PBEsol predicts that NaLiCl2 (P4/mmm) has an elastic constant C33 of 60.31 GPa, an elastic constant C44 of 15.76 GPa, a Poisson's ratio (Hill average) of 0.245, a longitudinal speed of sound in a polycrystal of 5.012 km/s, a transverse speed of sound in a polycrystal of 2.911 km/s and an elastic Debye temperature of 357.6 K.